Simulation summary

threefold-coordinated Ga atom with one dangling bond and three N neighbours, near the interface between Si$_{3}$N$_{4}$ and the polar faces of GaN, 0.6 Å into the GaN from interface 1, the Ga face, (0001), of GaN against Si3N4, total charge 0, reaction: Ga• + H2 → Ga-H + H | LC-ωPBE (remark: one path at one site in one model; the released atom ends up bonded, not free; not checked against measurements) | energy of the initial state relative to the neutral dangling bond alone and H2 in the gas: 0.71 eV | energy of the transition state relative to the neutral dangling bond alone and H2 in the gas: 1.31 eV | energy of the final state relative to the neutral dangling bond alone and H2 in the gas: -0.02 eV | reaction energy from separated reactants to separated products: 1.01 eV